Crystal; Case; Functional; Remark; Result
Sc-doped wurtzite AlN with Sc on 8.33% of cation sites; (0001) layer biaxially strained by +2%, one quasi-random Al44Sc4N48 structure, one polar domain; DFT (r2SCAN); not checked against measurements; "e33 piezoelectric coefficient 2.16 C/m²; e31 piezoelectric coefficient -0.51 C/m²; e15 piezoelectric coefficient -0.15 C/m²; e31,eff of a substrate-clamped thin film -1.39 C/m²"
Si nitride Si-N bond cleavage by F⁻ (Si(NH2)F2-NH2 cluster, water as solvent); microsolvated by 3 extra waters, 1 mol/L etchant, associative route; LC-ωPBE-D3(BJ)/SMD//B3LYP-D4; this method missed its lab check; "Gibbs energy of the seventh transition state relative to the separated reactants (Si-N breaks, 25 °C) 10.8 kJ/mol; free energy of the product complex with respect to the isolated reactants at 25 °C -56.9 kJ/mol"
Si(111) with all top-layer Si atoms singly H-terminated; reaction Si-H* + AlMe3 → Si-AlMe2* + CH4 (ligand exchange on a hydrogen-ended surface), 1.15 nm² supercell; r2SCAN+rVV10; not checked against measurements; "energy barrier relative to the adsorbed reactants 0.96 eV; E_TS relative to the separated reactants 0.54 eV; reverse barrier from the adsorbed products 1.41 eV; overall energy barrier including desorption (largest rise from any state to a subsequent one) 0.96 eV"
gas-phase dissociation GeH3(SiMe3) → GeH3 + SiMe3; -; PBE0-D3(BJ)//ωB97X-D3(BJ); not checked against measurements; bond dissociation energy D_0 3.17 eV
the fourth transition state in the aqueous cleavage of the Si-N bond of SiF3-N(SiH3)2 (a cluster model of silicon nitride) by HF2⁻; "3 further explicit waters, etchant at 1 mol/L, associative path; at this point: Si-N breaks"; B3LYP-D4/C-PCM; -; "internuclear distance of the scissile Si–N bond to the leaving group 3.395 angstrom; imaginary frequency (absolute value) 37 1/cm"
0.25 ML O(hcp)/Ru(0001)-(2×2); C atom (bonded to O and 2 C) of intact adsorbed acetone, adsorbed at a surface density of 0.99 × 10¹⁴ per cm²; PBEsol ΔSCF on r2SCAN+rVV10 geometries; not checked against measurements; core-level C 1s binding-energy shift (relative to C bonded to O and 2 C in gaseous acetone, after adding the adsorbate-free surface's work function) -2.50 eV
gas-phase ion-pair formation e⁻ + Mo(NtBu)(NMe2)2 → Mo(NMe2)2⁻ + NtBu⁺ (rearranged) + e⁻; -; ωB97M-V//ωB97X-D3(BJ); "not checked against measurements; the double hybrid and the other functionals disagree; a ground state's spin is unsure"; thermodynamic threshold (T = 0 K) 10.02 eV
Si3H8(ad) + F(ad) → SiH3SiH2SiH2(ad) + HF(ad) on IrSi(011) (Si termination, b < a < c); -; r2SCAN+rVV10//rev-vdW-DF2; "not checked against measurements; an adsorbate has partly split"; reaction energy with each species adsorbed separately -0.57 eV